Relaxed structures from a DFT study of an uncharged 180° domain wall in an SnS-type monolayer of PbGeSe2 (Ge and Se above, Pb and Se below)

They can include metastable forms, forms that only their symmetry keeps from distorting, and reference structures, such as a clean host or a free molecule. Many lattices were held, and may come from another functional.

A free-standing sheet (6 Ge, 6 Pb and 12 Se atoms), relaxed in r2SCAN+rVV10:
24
Lattice="4.4945 0 0 0 24.5261 0 0 0 17" pbc="T T F"
Pb 2.538 2.065 7.151
Pb 2.647 6.132 7.155
Pb 2.538 10.198 7.151
Pb 2.365 14.328 7.151
Pb 2.256 18.395 7.155
Pb 2.365 22.461 7.151
Se 0.204 0 7.269
Se 0.204 12.263 7.269
Se 0.292 4.092 7.367
Se 0.292 8.171 7.367
Se 0.117 16.355 7.367
Se 0.117 20.434 7.367
Ge 0.204 0 9.752
Ge 0.204 12.263 9.752
Se 2.357 1.998 9.888
Ge 0.711 4.08 9.861
Se 2.389 6.132 9.903
Ge 0.711 8.183 9.861
Se 2.357 10.265 9.888
Se 2.546 14.261 9.888
Ge 4.192 16.343 9.861
Se 2.514 18.395 9.903
Ge 4.192 20.446 9.861
Se 2.546 22.528 9.888

A free-standing sheet (6 Ge, 6 Pb and 12 Se atoms), relaxed in r2SCAN+rVV10:
24
Lattice="4.4945 0 0 0 24.5261 0 0 0 17" pbc="T T F"
Pb 2.557 2.044 7.127
Pb 2.557 6.132 7.127
Pb 2.557 10.219 7.127
Pb 2.557 14.307 7.127
Pb 2.557 18.395 7.127
Pb 2.557 22.482 7.127
Se 0.111 0 7.352
Se 0.111 4.088 7.352
Se 0.111 8.175 7.352
Se 0.111 12.263 7.352
Se 0.111 16.351 7.352
Se 0.111 20.438 7.352
Ge 0.478 0 9.853
Se 2.166 2.044 9.873
Ge 0.478 4.088 9.853
Se 2.166 6.132 9.873
Ge 0.478 8.175 9.853
Se 2.166 10.219 9.873
Ge 0.478 12.263 9.853
Se 2.166 14.307 9.873
Ge 0.478 16.351 9.853
Se 2.166 18.395 9.873
Ge 0.478 20.438 9.853
Se 2.166 22.482 9.873

A free-standing sheet (6 Ge, 6 Pb and 12 Se atoms), relaxed in r2SCAN+rVV10:
24
Lattice="4.4945 0 0 0 24.5261 0 0 0 17" pbc="T T F"
Pb 2.619 6.138 7.133
Pb 2.619 10.212 7.133
Pb 2.284 18.401 7.133
Pb 2.284 22.475 7.133
Pb 2.452 2.044 7.188
Pb 2.452 14.307 7.188
Se 0.266 4.096 7.337
Se 0.291 8.175 7.326
Se 0.266 12.255 7.337
Se 0.142 16.359 7.337
Se 0.117 20.438 7.326
Se 0.142 24.518 7.337
Ge 4.255 0.007 9.821
Ge 0.648 4.08 9.821
Ge 0.649 8.175 9.835
Ge 0.648 12.27 9.821
Ge 4.255 16.343 9.821
Ge 4.254 20.438 9.835
Se 2.452 2.044 9.928
Se 2.346 6.146 9.879
Se 2.346 10.205 9.879
Se 2.452 14.307 9.928
Se 2.557 18.409 9.879
Se 2.557 22.468 9.879

A free-standing sheet (10 Ge, 10 Pb and 20 Se atoms), relaxed in r2SCAN+rVV10:
40
Lattice="4.4945 0 0 0 40.8768 0 0 0 17" pbc="T T F"
Pb 2.719 6.139 7.143
Pb 2.751 10.219 7.133
Pb 2.719 14.299 7.143
Pb 2.184 26.577 7.143
Pb 2.152 30.658 7.133
Pb 2.184 34.738 7.143
Pb 2.557 2.068 7.151
Pb 2.557 18.37 7.151
Pb 2.346 22.506 7.151
Pb 2.346 38.809 7.151
Se 0.204 0 7.267
Se 0.32 8.174 7.346
Se 0.32 12.264 7.346
Se 0.204 20.438 7.267
Se 0.088 28.612 7.346
Se 0.088 32.703 7.346
Se 0.295 4.089 7.369
Se 0.295 16.35 7.369
Se 0.114 24.527 7.369
Se 0.114 36.788 7.369
Ge 0.204 0 9.75
Ge 0.204 20.438 9.75
Se 2.357 2.003 9.888
Ge 0.719 4.089 9.861
Se 2.386 6.152 9.888
Ge 0.686 8.182 9.853
Se 2.381 10.219 9.877
Ge 0.686 12.257 9.853
Se 2.386 14.286 9.888
Ge 0.719 16.35 9.861
Se 2.357 18.436 9.888
Se 2.546 22.441 9.888
Ge 4.184 24.527 9.861
Se 2.517 26.59 9.888
Ge 4.217 28.62 9.853
Se 2.522 30.658 9.877
Ge 4.217 32.695 9.853
Se 2.517 34.725 9.888
Ge 4.184 36.788 9.861
Se 2.546 38.874 9.888

A free-standing sheet (10 Ge, 10 Pb and 20 Se atoms), relaxed in r2SCAN+rVV10:
40
Lattice="4.4945 0 0 0 40.8768 0 0 0 17" pbc="T T F"
Pb 2.557 2.044 7.128
Pb 2.557 6.132 7.128
Pb 2.557 10.219 7.128
Pb 2.557 14.307 7.128
Pb 2.557 18.395 7.128
Pb 2.557 22.482 7.128
Pb 2.557 26.57 7.128
Pb 2.557 30.658 7.128
Pb 2.557 34.745 7.128
Pb 2.557 38.833 7.128
Se 0.111 0 7.351
Se 0.111 4.088 7.351
Se 0.111 8.175 7.351
Se 0.111 12.263 7.351
Se 0.111 16.351 7.351
Se 0.111 20.438 7.351
Se 0.111 24.526 7.351
Se 0.111 28.614 7.351
Se 0.111 32.701 7.351
Se 0.111 36.789 7.351
Ge 0.478 0 9.854
Se 2.165 2.044 9.872
Ge 0.478 4.088 9.854
Se 2.165 6.132 9.872
Ge 0.478 8.175 9.854
Se 2.165 10.219 9.872
Ge 0.478 12.263 9.854
Se 2.165 14.307 9.872
Ge 0.478 16.351 9.854
Se 2.165 18.395 9.872
Ge 0.478 20.438 9.854
Se 2.165 22.482 9.872
Ge 0.478 24.526 9.854
Se 2.165 26.57 9.872
Ge 0.478 28.614 9.854
Se 2.165 30.658 9.872
Ge 0.478 32.701 9.854
Se 2.165 34.745 9.872
Ge 0.478 36.789 9.854
Se 2.165 38.833 9.872

A free-standing sheet (10 Ge, 10 Pb and 20 Se atoms), relaxed in r2SCAN+rVV10:
40
Lattice="4.4945 0 0 0 40.8768 0 0 0 17" pbc="T T F"
Pb 2.728 10.219 7.094
Pb 2.728 14.307 7.094
Pb 2.175 30.658 7.094
Pb 2.175 34.745 7.094
Pb 2.452 2.044 7.224
Pb 2.654 6.14 7.15
Pb 2.654 18.386 7.15
Pb 2.452 22.482 7.224
Pb 2.249 26.579 7.15
Pb 2.249 38.824 7.15
Se 0.296 8.173 7.331
Se 0.302 12.263 7.295
Se 0.296 16.353 7.331
Se 0.113 28.611 7.331
Se 0.107 32.701 7.295
Se 0.113 36.792 7.331
Se 0.266 4.093 7.37
Se 0.266 20.433 7.37
Se 0.143 24.531 7.37
Se 0.143 40.872 7.37
Ge 0.661 8.211 9.839
Se 2.364 10.238 9.84
Ge 0.666 12.263 9.805
Se 2.364 14.288 9.84
Ge 0.661 16.315 9.839
Ge 4.242 28.649 9.839
Se 2.539 30.677 9.84
Ge 4.237 32.701 9.805
Se 2.539 34.726 9.84
Ge 4.242 36.754 9.839
Ge 4.246 -0.002 9.851
Ge 0.657 4.09 9.851
Se 2.343 6.171 9.894
Se 2.343 18.355 9.894
Ge 0.657 20.436 9.851
Ge 4.246 24.528 9.851
Se 2.56 26.61 9.894
Se 2.56 38.793 9.894
Se 2.452 2.044 9.965
Se 2.452 22.482 9.965

A free-standing sheet (6 Ge, 6 Pb and 12 Se atoms), relaxed in PBEsol:
24
Lattice="4.338 0 0 0 24.6961 0 0 0 17" pbc="T T F"
Pb 2.42 2.067 7.133
Pb 2.478 6.174 7.142
Pb 2.42 10.281 7.133
Pb 2.313 14.415 7.133
Pb 2.254 18.522 7.142
Pb 2.313 22.629 7.133
Se 0.197 0 7.18
Se 0.197 12.348 7.18
Se 0.264 4.12 7.252
Se 0.264 8.228 7.252
Se 0.13 16.468 7.252
Se 0.13 20.576 7.252
Ge 0.197 0 9.687
Ge 0.197 12.348 9.687
Ge 0.586 4.102 9.76
Ge 0.586 8.246 9.76
Ge 4.147 16.45 9.76
Ge 4.147 20.594 9.76
Se 2.301 2.017 9.88
Se 2.296 6.174 9.898
Se 2.301 10.331 9.88
Se 2.431 14.365 9.88
Se 2.437 18.522 9.898
Se 2.431 22.679 9.88

A free-standing sheet (6 Ge, 6 Pb and 12 Se atoms), relaxed in PBEsol:
24
Lattice="4.338 0 0 0 24.6961 0 0 0 17" pbc="T T F"
Pb 2.412 2.058 7.122
Pb 2.412 6.174 7.122
Pb 2.412 10.29 7.122
Pb 2.412 14.406 7.122
Pb 2.412 18.522 7.122
Pb 2.412 22.638 7.122
Se 0.14 0 7.234
Se 0.14 4.116 7.234
Se 0.14 8.232 7.234
Se 0.14 12.348 7.234
Se 0.14 16.464 7.234
Se 0.14 20.58 7.234
Ge 0.43 0 9.751
Ge 0.43 4.116 9.751
Ge 0.43 8.232 9.751
Ge 0.43 12.348 9.751
Ge 0.43 16.464 9.751
Ge 0.43 20.58 9.751
Se 2.145 2.058 9.878
Se 2.145 6.174 9.878
Se 2.145 10.29 9.878
Se 2.145 14.406 9.878
Se 2.145 18.522 9.878
Se 2.145 22.638 9.878

A free-standing sheet (6 Ge, 6 Pb and 12 Se atoms), relaxed in PBEsol:
24
Lattice="4.338 0 0 0 24.6961 0 0 0 17" pbc="T T F"
Pb 2.327 2.07 7.144
Pb 2.436 6.197 7.112
Pb 2.464 10.301 7.149
Pb 2.405 14.418 7.144
Pb 2.296 18.545 7.112
Pb 2.268 22.649 7.149
Se 0.2 4.094 7.217
Se 0.259 8.202 7.224
Se 0.268 12.322 7.238
Se 0.195 16.442 7.217
Se 0.136 20.55 7.224
Se 0.126 24.67 7.238
Ge 4.251 0.152 9.744
Ge 0.416 4.243 9.721
Ge 0.523 8.329 9.745
Ge 0.481 12.5 9.744
Ge 4.316 16.591 9.721
Ge 4.21 20.677 9.745
Se 2.202 1.925 9.895
Se 2.269 6.076 9.872
Se 2.332 10.177 9.893
Se 2.53 14.273 9.895
Se 2.463 18.424 9.872
Se 2.401 22.525 9.893

A free-standing sheet (6 Ge, 6 Pb and 12 Se atoms), relaxed in PBEsol:
24
Lattice="4.338 0 0 0 24.6961 0 0 0 17" pbc="T T F"
Pb 2.366 2.058 7.149
Pb 2.46 6.18 7.131
Pb 2.46 10.284 7.131
Pb 2.366 14.406 7.149
Pb 2.272 18.528 7.131
Pb 2.272 22.632 7.131
Se 0.239 4.121 7.221
Se 0.265 8.232 7.235
Se 0.239 12.343 7.221
Se 0.155 16.469 7.221
Se 0.129 20.58 7.235
Se 0.155 24.691 7.221
Ge 4.231 0.016 9.725
Ge 0.502 4.1 9.725
Ge 0.502 12.364 9.725
Ge 4.231 16.448 9.725
Ge 0.562 8.232 9.753
Ge 4.17 20.58 9.753
Se 2.366 2.058 9.897
Se 2.274 6.17 9.883
Se 2.274 10.294 9.883
Se 2.366 14.406 9.897
Se 2.459 18.518 9.883
Se 2.459 22.642 9.883

A free-standing sheet (10 Ge, 10 Pb and 20 Se atoms), relaxed in PBEsol:
40
Lattice="4.338 0 0 0 41.1601 0 0 0 17" pbc="T T F"
Pb 2.428 2.069 7.123
Pb 2.518 6.179 7.138
Pb 2.539 10.29 7.142
Pb 2.518 14.401 7.138
Pb 2.428 18.511 7.123
Pb 2.304 22.649 7.123
Pb 2.215 26.76 7.138
Pb 2.193 30.87 7.142
Pb 2.215 34.981 7.138
Pb 2.304 39.091 7.123
Se 0.197 0 7.165
Se 0.268 4.121 7.242
Se 0.288 8.233 7.244
Se 0.288 12.347 7.244
Se 0.268 16.459 7.242
Se 0.197 20.58 7.165
Se 0.126 24.701 7.242
Se 0.107 28.813 7.244
Se 0.107 32.927 7.244
Se 0.126 37.039 7.242
Ge 0.197 0 9.673
Ge 0.197 20.58 9.673
Ge 0.59 4.103 9.751
Ge 0.576 8.232 9.764
Ge 0.576 12.348 9.764
Ge 0.59 16.477 9.751
Ge 4.142 24.683 9.751
Ge 4.156 28.812 9.764
Ge 4.156 32.928 9.764
Ge 4.142 37.057 9.751
Se 2.302 2.017 9.869
Se 2.297 6.176 9.893
Se 2.296 10.29 9.897
Se 2.297 14.404 9.893
Se 2.302 18.563 9.869
Se 2.43 22.597 9.869
Se 2.435 26.756 9.893
Se 2.437 30.87 9.897
Se 2.435 34.984 9.893
Se 2.43 39.143 9.869

A free-standing sheet (10 Ge, 10 Pb and 20 Se atoms), relaxed in PBEsol:
40
Lattice="4.338 0 0 0 41.1601 0 0 0 17" pbc="T T F"
Pb 2.412 2.058 7.123
Pb 2.412 6.174 7.123
Pb 2.412 10.29 7.123
Pb 2.412 14.406 7.123
Pb 2.412 18.522 7.123
Pb 2.412 22.638 7.123
Pb 2.412 26.754 7.123
Pb 2.412 30.87 7.123
Pb 2.412 34.986 7.123
Pb 2.412 39.102 7.123
Se 0.14 0 7.233
Se 0.14 4.116 7.233
Se 0.14 8.232 7.233
Se 0.14 12.348 7.233
Se 0.14 16.464 7.233
Se 0.14 20.58 7.233
Se 0.14 24.696 7.233
Se 0.14 28.812 7.233
Se 0.14 32.928 7.233
Se 0.14 37.044 7.233
Ge 0.43 0 9.751
Ge 0.43 4.116 9.751
Ge 0.43 8.232 9.751
Ge 0.43 12.348 9.751
Ge 0.43 16.464 9.751
Ge 0.43 20.58 9.751
Ge 0.43 24.696 9.751
Ge 0.43 28.812 9.751
Ge 0.43 32.928 9.751
Ge 0.43 37.044 9.751
Se 2.146 2.058 9.877
Se 2.146 6.174 9.877
Se 2.146 10.29 9.877
Se 2.146 14.406 9.877
Se 2.146 18.522 9.877
Se 2.146 22.638 9.877
Se 2.146 26.754 9.877
Se 2.146 30.87 9.877
Se 2.146 34.986 9.877
Se 2.146 39.102 9.877

A free-standing sheet (10 Ge, 10 Pb and 20 Se atoms), relaxed in PBEsol:
40
Lattice="4.338 0 0 0 41.1601 0 0 0 17" pbc="T T F"
Pb 2.366 2.058 7.148
Pb 2.479 6.184 7.129
Pb 2.526 10.293 7.13
Pb 2.526 14.403 7.13
Pb 2.479 18.512 7.129
Pb 2.366 22.638 7.148
Pb 2.253 26.764 7.129
Pb 2.206 30.873 7.13
Pb 2.206 34.983 7.13
Pb 2.253 39.092 7.129
Se 0.241 4.122 7.217
Se 0.274 8.235 7.232
Se 0.279 12.348 7.233
Se 0.274 16.461 7.232
Se 0.241 20.575 7.217
Se 0.153 24.702 7.217
Se 0.121 28.815 7.232
Se 0.115 32.928 7.233
Se 0.121 37.041 7.232
Se 0.153 41.155 7.217
Ge 4.227 0.014 9.721
Ge 0.505 4.102 9.721
Ge 0.505 20.594 9.721
Ge 4.227 24.682 9.721
Ge 0.567 8.237 9.752
Ge 0.567 12.348 9.754
Ge 0.567 16.459 9.752
Ge 4.166 28.817 9.752
Ge 4.165 32.928 9.754
Ge 4.166 37.04 9.752
Se 2.366 2.058 9.896
Se 2.276 6.174 9.88
Se 2.288 10.293 9.885
Se 2.288 14.403 9.885
Se 2.276 18.522 9.88
Se 2.366 22.638 9.896
Se 2.456 26.754 9.88
Se 2.445 30.873 9.885
Se 2.445 34.983 9.885
Se 2.456 39.102 9.88

A free-standing sheet (6 Ge, 6 Pb and 12 Se atoms), relaxed in LDA:
24
Lattice="4.2826 0 0 0 24.491 0 0 0 17" pbc="T T F"
Pb 2.385 2.049 7.14
Pb 2.438 6.123 7.144
Pb 2.385 10.197 7.14
Pb 2.287 14.294 7.14
Pb 2.234 18.368 7.144
Pb 2.287 22.442 7.14
Se 0.195 0 7.215
Se 0.195 12.245 7.215
Se 0.253 4.086 7.28
Se 0.253 8.16 7.28
Se 0.136 16.331 7.28
Se 0.136 20.405 7.28
Ge 0.195 0 9.708
Ge 0.195 12.245 9.708
Ge 0.558 4.071 9.771
Ge 0.558 8.175 9.771
Ge 4.114 16.316 9.771
Ge 4.114 20.42 9.771
Se 2.281 2.005 9.876
Se 2.277 6.123 9.889
Se 2.281 10.24 9.876
Se 2.391 14.251 9.876
Se 2.395 18.368 9.889
Se 2.391 22.486 9.876

A free-standing sheet (6 Ge, 6 Pb and 12 Se atoms), relaxed in LDA:
24
Lattice="4.2826 0 0 0 24.491 0 0 0 17" pbc="T T F"
Pb 2.376 2.041 7.128
Pb 2.376 6.123 7.128
Pb 2.376 10.205 7.128
Pb 2.376 14.286 7.128
Pb 2.376 18.368 7.128
Pb 2.376 22.45 7.128
Se 0.136 0 7.265
Se 0.136 4.082 7.265
Se 0.136 8.164 7.265
Se 0.136 12.245 7.265
Se 0.136 16.327 7.265
Se 0.136 20.409 7.265
Ge 0.417 0 9.765
Ge 0.417 4.082 9.765
Ge 0.417 8.164 9.765
Ge 0.417 12.245 9.765
Ge 0.417 16.327 9.765
Ge 0.417 20.409 9.765
Se 2.131 2.041 9.872
Se 2.131 6.123 9.872
Se 2.131 10.205 9.872
Se 2.131 14.286 9.872
Se 2.131 18.368 9.872
Se 2.131 22.45 9.872

A free-standing sheet (6 Ge, 6 Pb and 12 Se atoms), relaxed in LDA:
24
Lattice="4.2826 0 0 0 24.491 0 0 0 17" pbc="T T F"
Pb 2.302 2.054 7.147
Pb 2.39 6.144 7.123
Pb 2.418 10.218 7.15
Pb 2.369 14.299 7.147
Pb 2.281 18.39 7.123
Pb 2.254 22.463 7.15
Se 0.191 4.051 7.25
Se 0.244 8.127 7.257
Se 0.253 12.212 7.266
Se 0.198 16.297 7.25
Se 0.146 20.372 7.257
Se 0.136 24.458 7.266
Ge 0.354 4.228 9.74
Ge 0.035 16.473 9.74
Ge 4.249 0.16 9.758
Ge 0.477 8.285 9.76
Ge 0.423 12.406 9.758
Ge 4.195 20.531 9.76
Se 2.197 1.904 9.886
Se 2.253 6.009 9.87
Se 2.329 10.081 9.885
Se 2.475 14.149 9.886
Se 2.419 18.255 9.87
Se 2.343 22.326 9.885

A free-standing sheet (6 Ge, 6 Pb and 12 Se atoms), relaxed in LDA:
24
Lattice="4.2826 0 0 0 24.491 0 0 0 17" pbc="T T F"
Pb 2.423 6.128 7.135
Pb 2.423 10.199 7.135
Pb 2.249 18.373 7.135
Pb 2.249 22.445 7.135
Pb 2.336 2.041 7.156
Pb 2.336 14.286 7.156
Se 0.231 4.086 7.251
Se 0.256 8.164 7.268
Se 0.231 12.241 7.251
Se 0.158 16.332 7.251
Se 0.133 20.409 7.268
Se 0.158 24.486 7.251
Ge 4.201 0.012 9.741
Ge 0.471 4.07 9.741
Ge 0.471 12.258 9.741
Ge 4.201 16.315 9.741
Ge 0.548 8.164 9.767
Ge 4.124 20.409 9.767
Se 2.336 2.041 9.892
Se 2.261 6.116 9.877
Se 2.261 10.212 9.877
Se 2.336 14.286 9.892
Se 2.411 18.361 9.877
Se 2.411 22.457 9.877

A free-standing sheet (10 Ge, 10 Pb and 20 Se atoms), relaxed in LDA:
40
Lattice="4.2826 0 0 0 40.8183 0 0 0 17" pbc="T T F"
Pb 2.394 2.05 7.134
Pb 2.477 6.127 7.141
Pb 2.498 10.205 7.143
Pb 2.477 14.282 7.141
Pb 2.394 18.359 7.134
Pb 2.278 22.459 7.134
Pb 2.195 26.536 7.141
Pb 2.174 30.614 7.143
Pb 2.195 34.691 7.141
Pb 2.278 38.768 7.134
Se 0.195 0 7.206
Se 0.195 20.409 7.206
Se 0.258 4.087 7.271
Se 0.278 8.165 7.271
Se 0.278 12.245 7.271
Se 0.258 16.323 7.271
Se 0.131 24.496 7.271
Se 0.112 28.574 7.271
Se 0.112 32.654 7.271
Se 0.131 36.732 7.271
Ge 0.195 0 9.699
Ge 0.195 20.409 9.699
Ge 0.562 4.072 9.764
Ge 0.558 8.164 9.774
Ge 0.558 12.245 9.774
Ge 0.562 16.337 9.764
Ge 4.11 24.482 9.764
Ge 4.114 28.573 9.774
Ge 4.114 32.654 9.774
Ge 4.11 36.746 9.764
Se 2.282 2.005 9.869
Se 2.278 6.124 9.884
Se 2.277 10.205 9.888
Se 2.278 14.285 9.884
Se 2.282 18.404 9.869
Se 2.39 22.414 9.869
Se 2.394 26.533 9.884
Se 2.394 30.614 9.888
Se 2.394 34.694 9.884
Se 2.39 38.813 9.869

A free-standing sheet (10 Ge, 10 Pb and 20 Se atoms), relaxed in LDA:
40
Lattice="4.2826 0 0 0 40.8183 0 0 0 17" pbc="T T F"
Pb 2.376 2.041 7.129
Pb 2.376 6.123 7.129
Pb 2.376 10.205 7.129
Pb 2.376 14.286 7.129
Pb 2.376 18.368 7.129
Pb 2.376 22.45 7.129
Pb 2.376 26.532 7.129
Pb 2.376 30.614 7.129
Pb 2.376 34.696 7.129
Pb 2.376 38.777 7.129
Se 0.136 0 7.264
Se 0.136 4.082 7.264
Se 0.136 8.164 7.264
Se 0.136 12.245 7.264
Se 0.136 16.327 7.264
Se 0.136 20.409 7.264
Se 0.136 24.491 7.264
Se 0.136 28.573 7.264
Se 0.136 32.655 7.264
Se 0.136 36.736 7.264
Ge 0.417 0 9.765
Ge 0.417 4.082 9.765
Ge 0.417 8.164 9.765
Ge 0.417 12.245 9.765
Ge 0.417 16.327 9.765
Ge 0.417 20.409 9.765
Ge 0.417 24.491 9.765
Ge 0.417 28.573 9.765
Ge 0.417 32.655 9.765
Ge 0.417 36.736 9.765
Se 2.132 2.041 9.872
Se 2.132 6.123 9.872
Se 2.132 10.205 9.872
Se 2.132 14.286 9.872
Se 2.132 18.368 9.872
Se 2.132 22.45 9.872
Se 2.132 26.532 9.872
Se 2.132 30.614 9.872
Se 2.132 34.696 9.872
Se 2.132 38.777 9.872

A free-standing sheet (10 Ge, 10 Pb and 20 Se atoms), relaxed in LDA:
40
Lattice="4.2826 0 0 0 40.8183 0 0 0 17" pbc="T T F"
Pb 2.442 6.131 7.134
Pb 2.487 10.207 7.135
Pb 2.487 14.284 7.135
Pb 2.442 18.36 7.134
Pb 2.23 26.541 7.134
Pb 2.184 30.616 7.135
Pb 2.184 34.693 7.135
Pb 2.23 38.769 7.134
Pb 2.336 2.041 7.156
Se 0.233 4.087 7.248
Se 0.233 20.404 7.248
Pb 2.336 22.45 7.156
Se 0.156 24.496 7.248
Se 0.156 40.813 7.248
Se 0.266 8.166 7.264
Se 0.273 12.245 7.263
Se 0.266 16.325 7.264
Se 0.123 28.575 7.264
Se 0.117 32.655 7.263
Se 0.123 36.734 7.264
Ge 4.198 0.01 9.738
Ge 0.474 4.072 9.738
Ge 0.474 20.419 9.738
Ge 4.198 24.481 9.738
Ge 0.552 8.167 9.766
Ge 0.552 12.245 9.767
Ge 0.552 16.324 9.766
Ge 4.12 28.576 9.766
Ge 4.12 32.655 9.767
Ge 4.12 36.733 9.766
Se 2.336 2.041 9.891
Se 2.263 6.119 9.874
Se 2.272 10.207 9.88
Se 2.272 14.284 9.88
Se 2.263 18.372 9.874
Se 2.336 22.45 9.891
Se 2.409 26.529 9.874
Se 2.4 30.616 9.88
Se 2.4 34.693 9.88
Se 2.409 38.781 9.874
